First-principles data

β-RuP4 (space group P-1), (010) surface, 13.2 Å film / rev-vdW-DF2 (remark: doubtful: it includes the strain energy of another functional's geometry) / surface formation energy: 1.87 J/m²
Mg2KCsF6 (space group Fm-3m, #225) / PBEsol / longitudinal sound speed in the polycrystalline material: 5.693 km/s / polycrystalline shear wave velocity: 3.300 km/s / Debye temperature from elastic wave velocities: 455.9 K
TiZrSrBaO6 (space group Pmmm, #47) / PBEsol (remark: doubtful) / harmonic average of the effective mass of holes over crystal directions: 1.286 m_0
Ga2PAs (space group P3m1, #156), (11-20) surface plane, t_film = 3.9 Å / LDA / calculated smallest direct gap: 1.790 eV; vs observed: GaP0.5As0.5 (alloy, F-43m): smallest direct gap = 2.04 eV (polycrystal, 1e+17 carriers per cm³, 300 K, electroreflectance)